Calculated properties

Q: What does r2SCAN+rVV10 give for a shorted capacitor of tetragonal (P4mm) KNbO3 (001) between Co-ended CoAl(001) electrodes (17 cation planes thick, ending in NbO2, CsCl-type CoAl strained to fit the film, abrupt single-domain model, planes counted from the interface that the polarization points away from) (remark: not checked against measurements)?
A: The cation–anion polar displacement along the film normal in cation plane 1 is 0.03 Å, the cation–anion polar displacement along the film normal in cation plane 2 is 0.08 Å, the cation–anion polar displacement along the film normal in cation plane 3 is 0.10 Å, the cation–anion polar displacement along the film normal in cation plane 4 is 0.06 Å, the cation–anion polar displacement along the film normal in cation plane 5 is 0.10 Å and the cation–anion polar displacement along the film normal in cation plane 6 is 0.05 Å.

Q: What does r2SCAN+rVV10 give for a ferroelectric Pca2_1 Hf0.5Zr0.5O2(111) film sandwiched between Ru(0001) electrodes under short-circuit conditions (6 cation planes thick, ordered alloy, hcp Ru strained to fit the film, abrupt single-domain model, polarization counted from cubic fluorite, polarized from bottom to top, with one added H atom in the bottom electrode, one per 45 Å², neutral cell, planes counted from the interface that the polarization points away from) (remark: not checked against measurements)?
A: The cation–anion polar displacement along the film normal in cation plane 1 is 0.15 Å, the cation–anion polar displacement along the film normal in cation plane 2 is 0.19 Å, the cation–anion polar displacement along the film normal in cation plane 3 is 0.18 Å, the cation–anion polar displacement along the film normal in cation plane 4 is 0.18 Å, the cation–anion polar displacement along the film normal in cation plane 5 is 0.18 Å and the cation–anion polar displacement along the film normal in cation plane 6 is 0.23 Å.

Task: estimate the r2SCAN+rVV10 result for a polar tetragonal (P4mm) PbTiO3(001) slab between the (001) faces of two short-circuited platinum electrodes (17 cation planes thick, ending in TiO2, fcc Pt strained to fit the film, abrupt single-domain model, with Sn in place of all the outermost cations at its top interface, polarized toward the top interface, planes counted from the interface that the polarization points away from) (remark: not checked against measurements).
Answer: cation–anion polar displacement along the film normal in cation plane 1 0.34 Å, cation–anion polar displacement along the film normal in cation plane 2 0.56 Å, cation–anion polar displacement along the film normal in cation plane 3 0.40 Å, cation–anion polar displacement along the film normal in cation plane 4 0.57 Å, cation–anion polar displacement along the film normal in cation plane 5 0.39 Å and cation–anion polar displacement along the film normal in cation plane 6 0.58 Å

Q: What does r2SCAN+rVV10 give for a thin-film Al0.67Sc0.33N(0001) capacitor (wurtzite phase, SrO-terminated SrRuO3(001) electrodes, short-circuited) (8 cation planes thick, ordered alloy with zigzag chains of the rarer cation, cubic perovskite SrRuO3 strained to fit the film, abrupt single-domain model, polarity named as it started, planes counted from the interface that the polarization points away from) (remark: not checked against measurements; the electrode is strained by up to 6.2%; the film didn't stay uniform, so its phase and any polarization are only the starting ones; an electrode reconstructed)?
A: The cation–anion polar displacement along the film normal in cation plane 1 is 0.33 Å, the cation–anion polar displacement along the film normal in cation plane 2 is 0.32 Å, the cation–anion polar displacement along the film normal in cation plane 3 is 0.33 Å, the cation–anion polar displacement along the film normal in cation plane 4 is 0.33 Å, the cation–anion polar displacement along the film normal in cation plane 5 is 0.33 Å and the cation–anion polar displacement along the film normal in cation plane 6 is 0.33 Å.

Task: estimate the r2SCAN+rVV10 result for a (001)-oriented SrRuO3/P4mm-PbTiO3/SrRuO3 heterostructure with SrO-terminated electrodes under short-circuit boundary conditions (17 cation planes thick, ending in TiO2, cubic perovskite SrRuO3 strained to fit the film, abrupt single-domain model, with Zr in place of all the outermost cations at its top interface, polarized toward the top interface, planes counted from the interface that the polarization points away from) (remark: not checked against measurements).
Answer: cation–anion polar displacement along the film normal in cation plane 1 0.25 Å, cation–anion polar displacement along the film normal in cation plane 2 0.27 Å, cation–anion polar displacement along the film normal in cation plane 3 0.23 Å, cation–anion polar displacement along the film normal in cation plane 4 0.28 Å, cation–anion polar displacement along the film normal in cation plane 5 0.23 Å and cation–anion polar displacement along the film normal in cation plane 6 0.28 Å

Task: estimate the r2SCAN+rVV10 result for the CoSi2/Al0.75Sc0.25N/CoSi2 stack in short circuit ((0001)-oriented wurtzite film, Si-terminated (111) electrodes) (8 cation planes thick, ordered alloy with zigzag chains of the rarer cation, fluorite-type CoSi2 strained to fit the film, abrupt single-domain model, planes counted from the interface that the polarization points away from) (remark: not checked against measurements; an electrode reconstructed).
Answer: cation–anion polar displacement along the film normal in cation plane 1 0.53 Å, cation–anion polar displacement along the film normal in cation plane 2 0.56 Å, cation–anion polar displacement along the film normal in cation plane 3 0.56 Å, cation–anion polar displacement along the film normal in cation plane 4 0.56 Å, cation–anion polar displacement along the film normal in cation plane 5 0.56 Å and cation–anion polar displacement along the film normal in cation plane 6 0.55 Å

Q: What does r2SCAN+rVV10 give for a wurtzite Al0.67Sc0.33N(0001) capacitor with short-circuited Al(111) electrodes (8 cation planes thick, ordered alloy with zigzag chains of the rarer cation, fcc Al strained to fit the film, abrupt single-domain model, with 1 N added for each outermost cation at its top interface, polarized toward the top interface, planes counted from the interface that the polarization points away from) (remark: not checked against measurements; an electrode reconstructed)?
A: The cation–anion polar displacement along the film normal in cation plane 1 is 0.46 Å, the cation–anion polar displacement along the film normal in cation plane 2 is 0.48 Å, the cation–anion polar displacement along the film normal in cation plane 3 is 0.49 Å, the cation–anion polar displacement along the film normal in cation plane 4 is 0.48 Å, the cation–anion polar displacement along the film normal in cation plane 5 is 0.48 Å and the cation–anion polar displacement along the film normal in cation plane 6 is 0.48 Å.

Task: estimate the r2SCAN+rVV10 result for a wurtzite AlN(0001) capacitor with short-circuited Ta(111) electrodes (8 cation planes thick, bcc Ta strained to fit the film, abrupt single-domain model, planes counted from the interface that the polarization points away from) (remark: not checked against measurements; an electrode reconstructed).
Answer: cation–anion polar displacement along the film normal in cation plane 1 0.58 Å, cation–anion polar displacement along the film normal in cation plane 2 0.59 Å, cation–anion polar displacement along the film normal in cation plane 3 0.59 Å, cation–anion polar displacement along the film normal in cation plane 4 0.59 Å, cation–anion polar displacement along the film normal in cation plane 5 0.59 Å and cation–anion polar displacement along the film normal in cation plane 6 0.59 Å